| Formula | Space group | Case | Method | Surface energy [J/m2] |
|---|---|---|---|---|
| YSc4Pd5 | P4/mmm | (110) surface, 7.0 Å film | r²SCAN | 1.22 |